Simulation summary

a mean-field microkinetic model on optB88-vdW//rev-vdW-DF2 (worse than guessing on published processes) run on thermal ALD of Ir on Ir(111) using sequential pulses of CpIr(C2H4)2, O3 and H2, doses: 10 Pa for 2 s then 100 Pa for 10 s then 100 Pa for 10 s, with 5 s purges (remark: this model missed its lab check; the model has no sink for the precursor's carbon, so any that stays limits growth; no growth of Ir; that may be false, as this functional puts deposition too far uphill; the outcome rests on a by-product's vapour pressure, which is very unsure) finished: net Ir atom uptake per ALD cycle at 400 °C = 0.040 atoms/nm²